First-principles data

A (001)-oriented surface of Ni3Sn2Sb2 in C2/m, #12 (5.0 Å film) was studied in GGA-PBEsol, where its density of states within about 0.2 eV of the Fermi energy equals 0.588 states/eV per atom.
An ultrathin sheet of tetragonal AgI in P4/nmm, #129 (2 layers) was studied in PBE+D4, where its cleaving energy equals 0.32 J/m^2.
Within GGA-PBE, a neutral S-site vacancy (V_{S}) in Ga2S2Te in I41md, #109 (30-atom cell, from the pure elements) (remark: doubtful: it includes the strain energy of another functional's geometry) is found to have a formation enthalpy of 1.85 eV.
Within RPBE, a thin (001)-oriented layer of W (about 8 Å thick, with Mo for the outermost W) is found to have a density of states within about 0.2 eV of the Fermi energy of 0.802 states/eV per atom.